Ti2Nb2Mo2CoCu in P-4m2 by optB88-vdW (remark: doubtful: it includes the strain energy of another functional's geometry) -> energy of mixing from TiNbMoCo and TiNbMoCu in the F-43m structure 12.51 meV/atom
Ti4Nb4Mo4CoCu3 in P-43m by r²SCAN (remark: doubtful: it includes the strain energy of another functional's geometry) -> energy of mixing from TiNbMoCo and TiNbMoCu in the F-43m structure -5.046 meV/atom